DFT results

Formula & Symmetry & Case & Theory & Remark & Result \\
\hline
PtPdSi & Pnma & - & PBEsol & - & E_f -0.78 eV per atom \\
Sc4TiSe3 & Cmmm & - & LDA & not the ground state; doubtful: it includes the strain energy of another functional's geometry & E_f -0.98 eV per atom \\
triclinic C18H10Cl2O2S2 & P-1 & -1.2% uniaxial strain along [100] & rVV10 & - & lowest zone-center optical phonon frequency (negative if imaginary) 58.08 cm^-1 \\
cubic As3 In4 Sb1 Sn4 & P-43m & - & BEEF-vdW & doubtful & near-Fermi-level density of states (DOS, window half-width ≈ 0.4 eV) 0.350 states/eV per atom \\
rhombohedral Nb2 Ru1 Ta1 W4 & R-3m & - & HSE06 & - & elastic stiffness c33 451.6 GPa; elastic stiffness c44 136.6 GPa; ν_VRH 0.301; vL (polycrystal) 5.362 km/s; isotropic aggregate VS 2.859 km/s; θD from elastic constants 375.9 K \\
LaPtBiO & P4/nmm & - & PBEsol & - & near-Fermi-level density of states (DOS, window half-width ≈ 0.2 eV) 0.493 states/eV per atom \\
trigonal Cd4 Mg1 Se8 Zn3 & P3m1 & - & PET-MAD-S 1.6 (machine-learned potential) & - & V/N 26.2 Å3/atom \\
tetragonal Fe1 O6 Sr2 Ta1 & P4/mmm & - & rev-vdW-DF2+U & - & total magnetic moment per atom 0.50 μB/atom \\
trigonal Cl6 Cs1 Ta1 Tl1 & P3m1 & +1.5% biaxial strain in the (0001) plane & r2SCAN & - & out-of-plane strain normal to (0001) -0.710 % \\
TiTa6Nb2 & P-3m1 & - & HSE06 & doubtful: it includes the strain energy of another functional's geometry & E_f 0.02 eV per atom \\
orthorhombic Co1 Cu4 Ru3 & Amm2 & - & r2SCAN & - & ρ 10.44 g/cm^3; mean nearest-neighbour distance 2.573 Å; lattice constant a 4.214 Å; lattice parameter b 5.183 Å; lattice parameter c 8.976 Å; average nearest-neighbor distance at the 12-coordinate Cu site 2.587 Å \\
tetragonal Ag1 Al3 Pr1 & I4mm & -0.75% biaxial strain in the (100) plane & HSE06 & - & total magnetic moment per atom 0.41 μB/atom \\
Ti3Cu2In3 & P-62m & -0.8% biaxial strain in the (0001) plane & rVV10 & - & V/N 17.7 Å3/atom \\
C4H10Se & P21 & at 4 GPa & rVV10 & without LO-TO splitting & highest-frequency Γ mode without LO–TO splitting 3094 cm^-1 \\
orthorhombic Gd2 Ni1 O5 Sr1 & Immm & - & PBEsol & - & E_f -2.74 eV per atom \\
orthorhombic Cd1 Hg4 S1 Se3 Te1 & C222_1 & -1% biaxial strain in the (010) plane & HSE06 & - & energy difference ΔE with respect to the unstrained lattice 0.865 meV atom⁻¹; average in-plane normal stress (+ tensile, − compressive) -0.465 GPa \\